InGaZnO$_4$ (amorphous, quench rate = 3 K/ps), In atom (neighbours O at 2.12, 2.13, 2.13, 2.16 and 2.23 Å; nearest metal Ga at 3.11 Å; 5.22 Å from the defect) at an O vacancy (charge +1; the missing O was bonded to 1 In, 1 Ga and 1 Zn; nearest metals In at 2.0 Å, Zn at 2.0 Å, Ga at 2.6 Å, Ga at 3.2 Å and In at 3.8 Å) by DFT-r2SCAN (remark: a learned potential made the glass; it may ionize in a larger cell; this form is never the stable one in HSE06) -> site-projected s spin magnetisation (PAW sphere) 0.003 electrons, on-site p spin magnetisation within the PAW radius 0.001 electrons, net spin of d character in the atom's projector augmented-wave sphere 0.000 electrons